Computed values

Within ωB97M-V/SMD//B3LYP-D4, the intermediate in the aqueous oxidation of the Si-Si bond of Si(OH)₃-Si(SiH₃)₃ (a cluster model of silicon) by H₂O₂ (3 further explicit waters, etchant at 1 mol/L, multistep oxidation; at this point: adduct) is found to have a Wiberg bond index of the Si–Si bond to the leaving group of 0.83, an IAO partial charge of the central Si of 1.54 e and an IAO-derived partial atomic charge on the Si being displaced of -0.26 e.
the intermediate in the aqueous oxidation of the Si-Si bond of SiH2(OH)-SiH3 (a cluster model of silicon) by peracetic acid with HF (3 further explicit waters, etchant at 1 mol/L, its parts already together, multistep oxidation; at this point: adduct) was studied in ωB97M-V/SMD//B3LYP-D4, where its Wiberg bond index of the Si–Si bond to the leaving group equals 0.92, its IAO partial charge of the central Si equals 0.90 e and its IAO-derived partial atomic charge on the Si being displaced equals 0.32 e.
Within ωB97M-V/SMD//B3LYP-D4, the transition state in the aqueous oxidation of the Si-Si bond of Si(SiH3)(OH)2-SiH3 (a cluster model of silicon) by H2SO5 (3 further explicit waters, etchant at 1 mol/L, its parts already together, one-step oxidation; at this point: 2 Si-O bonds form, Si-Si breaks, O-O breaks and 2 H transfers) is found to have a Wiberg bond index of the Si–Si bond to the leaving group of 0.82, an IAO partial charge of the central Si of 1.17 e, an IAO-derived partial atomic charge on the Si being displaced of 0.29 e and a WBI(Si–O, forming) of 0.37.
Within ωB97M-V/SMD//B3LYP-D4, the second transition state in the aqueous oxidation of the Si-Si bond of SiF2-Si on an edge of a ten-atom cage cut from silicon and capped with H, as on a (100) face (a cluster model of silicon) by H2O2 with HF (3 further explicit waters, etchant at 1 mol/L, its parts already together, multistep oxidation; at this point: Si-O forms, Si-Si breaks, O-O breaks and H transfer) is found to have a Wiberg bond index of the Si–Si bond to the leaving group of 0.68, an IAO partial charge of the central Si of 1.32 e and an IAO-derived partial atomic charge on the Si being displaced of -0.04 e.